Calculated properties

LAK on r2SCAN geometries predicts that an O atom (bonded to 2 Ga and 1 Zn; 3.55 Å from the defect) at an O vacancy with one H 2.5 Å away (charge -1; as H on metal; the missing O was bonded to 1 In and 2 Zn; the metals nearest to the vacant site are Zn at 1.2 Å, In at 1.9 Å, Zn at 2.8 Å, Ga at 3.1 Å and Ga at 3.4 Å) in amorphous InGaZnO4 of low density (5.24 g/cm³) (remark: such values missed their lab check; a learned potential made the glass; metals trap two of the electrons, and in HSE06 such forms are almost never as stable as charge +1) has a ¹⁷O QCC (C_Q) of 5.43 MHz. rev-vdW-DF2 predicts that the elementary step Mo(N(CH3)2)4* → Mo(CH3NCH2)(N(CH3)2)3* + H* on a NH-precovered (9.1 nm⁻²) Mo(110) slab (1.75 nm² cell) (remark: this method missed its lab check on clean surfaces' barriers; the layer has a lower arrangement that the search missed; the layer rearranges into a higher form than its reference, and a lower one may exist) has an energy of the activated complex relative to the reactant in the gas phase of -0.81 eV and an E_TS(covered) − E_TS(clean), both relative to the gas phase of 2.80 eV. ωB97M-V/SMD//B3LYP-D4 gives the first intermediate of aqueous Si-N bond cleavage by H2O, assisted by H3PO4, in Si(NH2)3-NHSiH3 (silicon nitride cluster model) (3 further explicit waters, etchant at 1 mol/L, associative path; at this point: adduct) a Si-N Wiberg bond order (bond to the leaving group) of 0.78. optB88-vdW//rev-vdW-DF2 gives the reaction RuO(OH)* + H* → RuO* + H2O* on Al/Ru-terminated RuAl(110) (remark: this method puts whole depositions too far uphill) a reaction energy with each species adsorbed separately of 1.27 eV. r2SCAN+rVV10 gives layered hexagonal (held flat) BeO with Zn on 41.7% of the cation sites (stress-free, one quasi-random Be28Zn20O48 cell) a volume per cation site of 18.18 Å3 and a c/a of 1.566. HSE gives the beryllium–fluorine complex (Be_{Ga}–F_{O}) in monoclinic gallium oxide (in its lowest form at each charge) (remark: not checked against measurements) a V_rel (q = +1, E_F = VBM) of -4.6 Å3 and a trace of the relaxation volume tensor for q = +1, E_F at the CBM of 2.8 Å3. PW6B95-D3(BJ)//ωB97X-D3(BJ) gives the Ti(C2H5)(CH3)Cl2···Al(C2H5)2Cl product complex formed by gas-phase ligand exchange between Ti(CH3)Cl3 and Al(C2H5)3 (singlet) (remark: not checked against measurements) an enthalpy at 298 K with respect to the infinitely separated reactants of -97.5 kJ mol⁻¹. HISS gives V_Ga near the interface of SiO2 with the (1-100) face of GaN (4.3 Å into the GaN from interface 2, at a site bonded to 4 N) (remark: one site in one model; the defect moves or rebonds away from this site; not converged with the cell's size; the same calculation in HSE06 missed its lab check) a U_eff = E(q+1) + E(q−1) − 2E(q) at q = +3 of 1.16 eV, a U_eff = E(q+1) + E(q−1) − 2E(q) at q = +2 of -0.25 eV and a U_eff = E(q+1) + E(q−1) − 2E(q) at q = +1 of -0.74 eV. RPBE//r2SCAN+rVV10 predicts that the etch step (*Si)(*SiH)Si(OH)2 + OH(g) → (*SiH)Si(OH)3 + *Si• (OH• breaking the Si-Si back bond; once the site has reacted with 1 H2O) on H-terminated Si(110) with one H per top-layer Si atom (1.25 nm² cell) (remark: not checked against measurements) has a product energy with respect to the separated reactants of -3.45 eV. r2SCAN+rVV10 gives the reaction O-H* + O-AlEt2* → (O)2AlEt* + C2H6 (later ligand exchange; following O-H* + AlEt3 → O-AlEt2* + C2H6; the grafted Al is bonded to one O and one OH of the surface) on hydroxyl-terminated α-Al2O3(0001), 15.3 bridging OH per nm² (1.37 nm² cell) (remark: not checked against measurements) a ΔE_rxn (separated products, best site found) of -1.68 eV. HSE06-D3(BJ)//r2SCAN+rVV10 with a ωB97M-V cluster correction gives the reaction BH3(g) + Cl* → BH2* + HCl(g) (exchange with a surface group; the two bonds swap partners) at a surface Ge atom on (111) face of germanium capped with chlorine atoms (1.25 nm² cell) (remark: not checked against measurements) an energy barrier measured from the adsorbed state of 2.31 eV, a saddle-point energy relative to the separated reactants of 2.09 eV, a backward barrier from the adsorbed products of 1.80 eV and an overall barrier height, largest energy difference between any state and a later, higher one, counting desorption of 2.31 eV. r2SCAN+rVV10 gives polar orthorhombic (Pca21) HfO2 with Er on 6.25% of the cation sites and compensating vacancies on 1.56% of the O sites (clamped to the polar phase's (111) plane at 0% biaxial strain, in its own lowest orientation, one quasi-random Hf30Er2O63 cell) a volume per cation site of 33.47 Å3 and an average in-plane stress (positive = tensile, negative = compressive) of 0.2 GPa. GGA-PBEsol gives the band of the Si-O stretch of OH bonded to Si (mixed with the bend of OH bonded to Si; motion of the slab's own bonds; 6 modes per cell) at the reacting site before the step O-H* + Mo(NtBu)2(NMe2)2 → O-Mo(NtBu)2(NMe2)* + HNMe2 on α-cristobalite SiO2(101) surface with 4.9 single silanol groups per nm² (1.6 nm² cell) a mean bond distance of the stretching bonds of 1.641 angstrom. rev-vdW-DF2//r2SCAN+rVV10 gives the reaction N-SiH2(NEt2)* + N2H4 → N-SiH2(NHNH2)* + HNEt2 (co-reactant's ligand exchange; following N-H* + SiH2(NEt2)2 → N-SiH2(NEt2)* + HNEt2; the grafted Si is bonded to one NH of the surface) on β-Si3N4(0001) surface with 6.0 NH2/nm² and 6.0 NH/nm² (1.50 nm² cell) (remark: not checked against measurements) an energy change on reactant adsorption (adsorbed minus separated) of -0.40 eV, a reaction energy with reactants and products at infinite separation of -0.03 eV, a ΔE_rxn from separated reactants to products still adsorbed on the surface of -0.31 eV and a desorption energy of the gaseous byproduct of 0.28 eV. r2SCAN on HSE06 geometries predicts that the nitrogen–nitrogen complex (N_{O}–N_{O}) in hexagonal lanthanum oxide [P-3m1] (charge -1, spin 1/2, on the O site with 6 La at a mean 2.73 Å and the O site with 4 La at a mean 2.39 Å, about Cs symmetry, nucleus: O with 4 La at 2.37 to 2.45 Å, 3.07 Å from the atom with the most spin) (remark: this charge is never the stable one; in a test radical the isotropic part was over 25% off the all-electron value) has an isotropic part of the ¹⁷O hyperfine tensor of -4.39 MHz and a ¹⁷O dipolar hyperfine coupling T (A∥ = a_iso + 2T) of -3.50 MHz. ωB97M-V/C-PCM//B3LYP-D4 gives the aqueous oxidation of the Si-Si bond of Si(NH2)3-SiH3 (a cluster model of silicon-rich nitride) by peracetic acid (3 further explicit waters, etchant at 1 mol/L, multistep oxidation) (remark: this method missed its lab check) a relative Gibbs energy of the pre-reactive complex (25 °C, separated reactants as zero) of 32.1 kJ mol⁻¹, a Gibbs free energy change at 25 °C from the separated reactants to transition state 1 (Si-O bond-forming step) of 46.2 kJ mol⁻¹, a Gibbs energy of the addition intermediate at 25 °C measured from the isolated reactants of -8.5 kJ mol⁻¹, a Gibbs free energy of TS2 relative to separated reactants (formation of 2 Si–O bonds, Si–Si and O–O cleavage, 25 °C) of 13.4 kJ mol⁻¹ and a relative Gibbs energy of the post-reaction complex (25 °C, separated reactants as zero) of -588.3 kJ mol⁻¹. r2SCAN+rVV10 gives one Sr atom on free-standing monolayer 1T-PtS2 with two S vacancies, one in each face and as close as they can be (remark: this method missed its lab check; the empty opening is metastable) an E_b at the lowest-energy site, relative to the free atom (positive = bound) of 5.33 eV, an E_TS − E_free atom for penetration through the sheet of -2.82 eV, a ΔE at the most stable site vs. bulk Sr of -3.35 eV, an energy at the through-sheet saddle point with respect to bulk strontium of -0.84 eV, a most favourable site energy, adatom on the perfect sheet taken as zero of -2.29 eV and a saddle-point energy for permeation through the sheet, relative to an adatom on the pristine sheet of 0.22 eV. HSE06 on r2SCAN geometries predicts that an O atom (bonded to 3 In at 2.08 to 2.15 Å) in am-In2O3 (defect-free, quenched sample 6) (remark: such values missed their lab check; a learned potential made the glass) has a ¹⁷O QCC (C_Q) of 4.15 MHz. r2SCAN+rVV10 gives the reaction O-H* + TiI4 → O-TiI3* + HI (first ligand exchange) on hydroxylated (001) surface of anatase TiO2, bearing 4.7 terminal OH groups per square nanometre (1.28 nm² cell) a formed Ti-O bond length in the final state (FS) of 1.71 angstrom. GGA-PBEsol predicts that GB diffusion of Sn in the Σ5 (310)[001] symmetric tilt GB of fcc Rh (remark: the same calculation in r2SCAN missed its lab check) has an energy of substitutional Sn above the most favourable Sn configuration there of 0.00 eV, an energy of the Sn_Rh–V_Rh pair relative to the most stable Sn state there of 0.92 eV and a relative energy of the Sn interstitial or interstitialcy, referenced to the most stable Sn state there of 1.03 eV. r²SCAN gives vacancy-mediated migration of titanium in ZrC (zirconium carbide) [Fm-3m] (on Zr's site, paired with a vacancy of Zr) a net atomic charge of Ti from Bader analysis, lowest-energy state of 1.76 e, a m_Ti, lowest-energy state of 0 μ_B, a relaxation volume in the lowest-energy state of -2.5 Å3 and a shortest Ti–C interatomic distance in the most stable configuration of 2.10 angstrom. optB88-vdW//rev-vdW-DF2 predicts that H loss from adsorbed Si3H8 to give SiH3SiHSiH3* and H* on the Co/Si termination of CoSi(100) after preadsorption of 3.4 CO/nm² (1.17 nm² cell) (remark: the same calculation in rev-vdW-DF2 missed its lab check on clean surfaces' barriers; the barrier may be too low, as DFT didn't follow the whole path) has an energy of the activated complex relative to the reactant in the gas phase of -2.10 eV. DD-r2SCAN + one-dimensional multiphonon theory with HSE06 coupling predicts that a phosphorus-for-silicon substitution (P_{Si}) in ZrSiO4 (zirconium silicate) [I4_1/amd] (net spin 1 μB at charge -2 and 0 μB at charge -3, in a metastable form at charge -2) (remark: it has rearranged away from the named sites; one charge is never the lowest (negative U); the repulsion is overstated; such values missed their lab check badly, and real capture can be far faster) has a direct multiphonon-emission cross section for conduction-band electron capture at 300 K, q = -2 of 4.4e-22 cm². optB88-vdW on rev-vdW-DF2 geometries gives an ordered monolayer of the phosphonic acid C6H2F5O3P (R-PO(OH)2 → RPO3H* + ½ H2, R = pentafluorophenyl) on bare TiN(100) (remark: not checked against measurements; a small difference, which magnifies errors) a grafting energy per additional molecule between grafting densities of 2.80 and 3.20 nm⁻² (negative = favourable) of -6.2 eV and a grafting energy per additional molecule between grafting densities of 3.20 and 3.74 nm⁻² (negative = favourable) of -4.1 eV. r²SCAN predicts that the carbon–silicon complex (C_{O}–Si_{Hf}) in monoclinic hafnium oxide (on the O site with 4 Hf neighbours at a mean 2.20 Å, net spin 1 μB at charge +1 and 0 μB at charge 0) (remark: it has rearranged away from the named sites; one charge is never the lowest (negative U); such energies were too low in their lab check) has a vertical emission energy for radiative electron capture at charge state +1 of 0.69 eV and an E_abs for electron photoemission to the conduction band from q = 0 (vertical) of 2.95 eV. r2SCAN+rVV10 gives the band of the Ir-C stretch of CH3 bonded to Ir (one mode per cell) at the reacting site before the step Me* → CH2* + H* (earlier: Me is adsorbed alone) on bare Ir(111) surface (1.0 nm² cell) (remark: such values missed their lab check in r2SCAN+rVV10) a harmonic normal-mode frequency of 511 cm-1 and a harmonic frequency ω of the deuterated analog (D for H) of 474 cm-1. DD-PBE0 on HSE06 geometries gives a cobalt-for-silicon substitution (Co_{Si}) in 3C-silicon carbide (3C polytype, charge -1, spin 2, about D2d symmetry, nucleus: Co with 4 C at 1.99 Å, part of the defect and with the most spin) (remark: transition-metal guests' couplings missed their lab check; the orbital term is left out, and may be large) an isotropic hyperfine coupling constant of ⁵⁹Co of -81.3 MHz and an anisotropic ⁵⁹Co hyperfine parameter b (A∥ = a + 2b) of 40.7 MHz. r2SCAN+rVV10 predicts that one NH3 molecule in Si40O70 model of amorphous SiOₓ with x = 1.75 (at one cell's lowest site, centred 2.49 Å from the nearest atom of the undisturbed glass, closest contact H to O 2.21 Å, at rest) (remark: the glass is a bond-switching model) has a net AIM charge on the molecule of 0.04 e, a longest molecular bond length of 1.023 angstrom, a largest shift in position of a host atom of 0.17 angstrom and a strain energy stored in the glass of 0.30 eV. r²SCAN predicts that a Zn atom (bonded to 4 O; 2.84 Å from the defect) at an O vacancy holding one H (charge +1; as H on metal; the missing O was bonded to 1 In, 2 Ga and 1 Zn; nearest metals Ga at 1.8 Å, Zn at 2.2 Å, In at 2.4 Å, Ga at 3.1 Å and Zn at 3.5 Å) in amorphous multicomponent oxide with In, Ga and Zn cations in a mole ratio of 2:3:1 (remark: such values missed their lab check; a learned potential made the glass; includes a lasting rearrangement of the glass) has a C_Q (e²qQ/h) of ⁶⁷Zn of -22.6 MHz and an electric field gradient asymmetry parameter of 0.39. HSE06 ΔSCF on r2SCAN+rVV10 geometries predicts that a surface F atom (bonded to Zn; 2.4 Å below the adsorbate-free surface's top heavy atom) beside reacted SiCl4 (split into Cl3Si (on O) and Cl (on Zn)) on wurtzite ZnO(10-10) face after fluorination to 11.9 F atoms per nm² (coverage 0.75 per nm²) (remark: its lab check passed, but had no case like this; the surface is metastable, as it has a lower form; other products may be lower) has a F 1s core ionization energy (relative to the vacuum level of the surface with no adsorbate, calibrated using one experimental peak) of 690.92 eV. rev-vdW-DF2 gives an ordered monolayer of the carboxylic acid C7H5F9O2 (R-COOH → RCOO* + ½ H2, R = 1H,1H,2H,2H-perfluorohexyl) on pristine Ru(0001) (remark: not checked against measurements; a small difference, which magnifies errors) a grafting energy per additional molecule between grafting densities of 2.27 and 2.65 nm⁻² (negative = favourable) of -1.8 eV and a grafting energy per additional molecule between grafting densities of 2.65 and 3.17 nm⁻² (negative = favourable) of -1.7 eV. r²SCAN gives polar Pca2₁ Hf0.5Zr0.5O2 containing Mg on 6.25% of cation sites together with compensating O-site vacancies on 3.12% of O sites (clamped to the polar phase's (111) plane at -2% biaxial strain, in its own lowest orientation, one quasi-random Hf15Zr15Mg2O62 cell) (remark: not checked against measurements) a calculated E_gap (counting any defect levels) of 4.33 eV.